First-principles data

Q: What does r2SCAN+rVV10 give for an isolated slab of 6 cation layers cleaved from bulk brookite TiO2 parallel to (001) (orientation referred to a 9.2 Å × 5.4 Å × 5.1 Å cell, in-plane strain εxx = εyy = +2%, uncovered faces) (remark: not checked against measurements; these methods wrongly put other TiO2 phases below rutile)?
A: The energy relative to the bulk rutile (P42/mnm) phase without strain is 359.2 meV per cation and the energy of the equally strained crystal that it was cut from relative to the bulk rutile (P42/mnm) phase without strain is 8.8 meV per cation.